First-principles data

compound, symmetry, system, method, remark, result
LuAgOSe, P4/nmm, -, PBEsol, -, elastic constant C33 117.9 GPa; elastic constant C44 26.23 GPa; Poisson's ratio (Hill average) 0.315; longitudinal speed of sound in a polycrystal 3.930 km/s; transverse speed of sound in a polycrystal 2.045 km/s; elastic Debye temperature 264.2 K
MgTi₂B₆, P6/mmm, -, PBEsol, -, elastic constant C33 417.8 GPa; elastic constant C44 198.1 GPa; Poisson's ratio (Hill average) 0.130; longitudinal speed of sound in a polycrystal 11.47 km/s; transverse speed of sound in a polycrystal 7.477 km/s; elastic Debye temperature 1189 K
HfTaZr₂Ge₂, P4mm, -, PBEsol, -, elastic constant C33 309.1 GPa; elastic constant C44 56.44 GPa; Poisson's ratio (Hill average) 0.334; longitudinal speed of sound in a polycrystal 4.562 km/s; transverse speed of sound in a polycrystal 2.278 km/s; elastic Debye temperature 288.1 K
WRu₄, I4/m, -, r²SCAN, -, elastic constant C33 472.4 GPa; elastic constant C44 218.8 GPa; Poisson's ratio (Hill average) 0.282; longitudinal speed of sound in a polycrystal 6.291 km/s; transverse speed of sound in a polycrystal 3.466 km/s; elastic Debye temperature 476.9 K
zinc hexafluorostannate, R-3, -, BLYP, -, elastic constant C33 74.66 GPa; elastic constant C44 34.06 GPa; Poisson's ratio (Hill average) 0.257; longitudinal speed of sound in a polycrystal 4.006 km/s; transverse speed of sound in a polycrystal 2.292 km/s; elastic Debye temperature 312.4 K
NiWSb2, P63/mmc, -, r²SCAN, -, elastic constant C33 227.0 GPa; elastic constant C44 112.2 GPa; Poisson's ratio (Hill average) 0.290; longitudinal speed of sound in a polycrystal 4.598 km/s; transverse speed of sound in a polycrystal 2.499 km/s; elastic Debye temperature 312.5 K
TaWSSe₃, P-3m1, at 8 GPa, rVV10, -, elastic constant C33 162.3 GPa; elastic constant C44 26.04 GPa; Poisson's ratio (Hill average) 0.296
Cd₄BeSTe₄, R3m, -, r²SCAN, -, elastic constant C33 86.13 GPa; elastic constant C44 14.02 GPa; Poisson's ratio (Hill average) 0.339; longitudinal speed of sound in a polycrystal 3.518 km/s; transverse speed of sound in a polycrystal 1.734 km/s; elastic Debye temperature 185.3 K
Rb₂SCl₄, I4/mmm, -, PBEsol, -, elastic constant C33 23.51 GPa; elastic constant C44 7.81 GPa; Poisson's ratio (Hill average) 0.260; longitudinal speed of sound in a polycrystal 2.905 km/s; transverse speed of sound in a polycrystal 1.654 km/s; elastic Debye temperature 173.5 K
LaAu₅, P6/mmm, -, PBEsol, -, elastic constant C33 197.0 GPa; elastic constant C44 24.48 GPa; Poisson's ratio (Hill average) 0.378; longitudinal speed of sound in a polycrystal 3.429 km/s; transverse speed of sound in a polycrystal 1.520 km/s; elastic Debye temperature 186.7 K
LiSc₄Co₂, R-3m, -, HSE06, doubtful: it relaxed to a cell whose proportions differ from the given one's by over 8%, elastic constant C33 136.2 GPa; elastic constant C44 33.12 GPa; Poisson's ratio (Hill average) 0.361; longitudinal speed of sound in a polycrystal 5.317 km/s; transverse speed of sound in a polycrystal 2.476 km/s; elastic Debye temperature 318.2 K
CsNa₂As, R-3m, -, PBEsol+D3, -, elastic constant C33 14.26 GPa; elastic constant C44 8.73 GPa; Poisson's ratio (Hill average) 0.178; longitudinal speed of sound in a polycrystal 2.997 km/s; transverse speed of sound in a polycrystal 1.876 km/s; elastic Debye temperature 194.6 K
HfPd9Sn2, P4/mmm, -, HSE06, -, elastic constant C33 243.6 GPa; elastic constant C44 84.68 GPa; Poisson's ratio (Hill average) 0.314; longitudinal speed of sound in a polycrystal 4.724 km/s; transverse speed of sound in a polycrystal 2.462 km/s; elastic Debye temperature 326.1 K
Zn₂InBi₂, I4/mmm, -, PBEsol, -, elastic constant C33 53.83 GPa; elastic constant C44 20.10 GPa; Poisson's ratio (Hill average) 0.374; longitudinal speed of sound in a polycrystal 2.489 km/s; transverse speed of sound in a polycrystal 1.117 km/s; elastic Debye temperature 128.0 K
Sc₃Ni₂Ag, P4/mmm, -, r²SCAN, -, elastic constant C33 153.1 GPa; elastic constant C44 41.31 GPa; Poisson's ratio (Hill average) 0.328; longitudinal speed of sound in a polycrystal 5.199 km/s; transverse speed of sound in a polycrystal 2.629 km/s; elastic Debye temperature 340.9 K
Sr₂AuO₂I, R-3m, on the lattice of Ba2AuO2I, PBEsol, -, elastic constant C33 49.95 GPa; elastic constant C44 10.19 GPa; Poisson's ratio (Hill average) 0.243; longitudinal speed of sound in a polycrystal 2.844 km/s; transverse speed of sound in a polycrystal 1.656 km/s; elastic Debye temperature 180.6 K